With ωB97M-V//ωB97X-D3(BJ), we obtain for the gas-phase ion-pair formation e⁻ + SiCl2(SMe) → SiCl2⁺ + SMe⁻ + e⁻ (remark: not checked against measurements) a reaction threshold energy from thermochemistry at 0 K of 9.59 eV.

Calculations on the gas-phase ion-pair formation e⁻ + ZnMeBr → ZnBr⁻ + CH3⁺ + e⁻ with CCSD(T)//ωB97X-D3(BJ) (remark: not checked against measurements) yield a reaction threshold energy from thermochemistry at 0 K of 10.81 eV.